Calculated properties

CoTi2B2 in Cmmm, No. 65 by DFT-r2SCAN → magnetic moment at the Ti site -0.04 μB, magnetic moment at the Co site 1.36 μB
Cs3Ce3ThTe8 in R-3m by r2SCAN+rVV10 → magnetic moment at the Ce site 1.04 μB
LaMgBi2 in P4/nmm by r2SCAN+rVV10 → magnetic moment at the La site 0.13 μB
PaGa2BaBr8 in P2/m, No. 10 by r2SCAN+rVV10 → magnetic moment at the Pa site 0.96 μB
NpMnSr2Se5 in Cmc21, No. 36 by r2SCAN+rVV10 → magnetic moment at the Mn site 4.14 μB, magnetic moment at the Np site 3.18 μB
NaLiPaCl6 in P-31c by r2SCAN+rVV10 → magnetic moment at the Pa site 0.93 μB
RuSc6Sb2 in P-62m, No. 189 by DFT-r2SCAN → magnetic moment at the Ru site 0.06 μB
Sc3C2 in R-3c, No. 167 by DFT-r2SCAN → magnetic moment at the Sc site 0.09 μB
Co3Ni12Ga in P4/mmm by DFT-r2SCAN → magnetic moment at the Ga site -0.03 μB
VMn2Tl2Te6 in C2/m, No. 12 by r2SCAN+rVV10 → magnetic moment at the Mn site 3.93 μB, magnetic moment at the V site 2.20 μB
NiCo5Ti4 in P4/mmm, No. 123 by DFT-r2SCAN → magnetic moment at the Ni site 0.72 μB
TiLuF6 in Immm, No. 71 by r2SCAN+U → magnetic moment at the Ti site 0.73 μB